Computed values

DFT (r2SCAN) predicts that KBrF4 [No. 140] has a density of 3.08 g/cm^3, an energy above the convex hull of competing phases of -76 meV atom⁻¹ and an E_coh per atom of 2.69 eV atom⁻¹.
HSE06+D3 predicts that Y2ZnSe4 [No. 227] has a volume of 25.8 Å³ per atom.